First-principles data

[DFT-r2SCAN] Bi2 Ga1 O7 Ta1 [No. 74]: effective mass of electrons = 0.55 m_e
[r2SCAN+rVV10] Ge1 K1 Rb1 S3 [No. 12]: effective mass of electrons = 1.00 m_e